## adsorbate-free Ru(0001), Br atom (bonded to Si, and to Ru of the surface; one of 3 alike) of intact adsorbed SiBr4, adsorption density 0.99 nm⁻²
r2SCAN+rVV10 results
remark: at best metastable, as a reacted form is lower
d_Br-Si: 2.28 Å
interatomic distance of the Br-Ru bond (adsorbate to substrate): 2.63 Å
vertical offset Δz from the highest non-H atom of the pre-adsorption surface: 2.6 Å